formula & space group & method & strongest IR peak position [cm^-1] & band strength A of the most intense infrared absorption [km/mol per formula unit] & total integrated infrared absorption intensity per unit volume [km/mol per Å³] & strength of the most intense infrared absorption line normalised to the summed strength of all lines [%] & frequency of the highest optical mode at q = 0 neglecting LO–TO splitting [cm^-1] \\
\hline
K2VO2(PO4) & Cc, #9 & DFT-r2SCAN & 990 & 1026 & 29.93 & 21 & 1184 \\